Simulation summary

* Si dangling bond (backed by three O) with added S near the interface of SiO2 on Si0.75Ge0.25(001) strained to Si, depth in a-SiO<sub>2</sub> = 3.6 Å, relative to interface 2: r2SCAN meta-GGA (remark: one site in one model; the site was built around H, so may be tight; a lower structure may be missing; not checked against measurements) passivation reaction energy (negative if exothermic) exchanging atoms with orthorhombic S8 (Fermi level at mid-gap of Si0.75Ge0.25) -1.51 eV, passivation reaction energy (negative if exothermic) from H2S, releasing H2 (Fermi level at mid-gap of Si0.75Ge0.25) -1.23 eV